DFT results

At the HSE06 with spin-orbit coupling level, SbOBr in P4/nmm shows a theoretical band gap of 2.2 eV. At the r2SCAN+rVV10 level, ordered KCd0.5Zn0.5Sb in Pmma, no. 51 shows a theoretical band gap of 0.7 eV.